Computed values

Zr3NiCu2Al3 [P-62m, no. 189], (10-10) slab, 11.2 Å thin film / PBEsol / γ_surf 2.20 J/m2
KLi6IrO6 [R-3m, no. 166], neutral vacancy on the Li sublattice, supercell size: 28 atoms / PBEsol / electronic DOS in a window of about ±0.4 eV centered on the Fermi energy 0.266 states/eV per atom / spin polarisation of the electronic states near the Fermi level -63.40 % / net μ_spin per cell 5 Bohr magnetons / largest single-site spin moment (m_max) 1.151 Bohr magnetons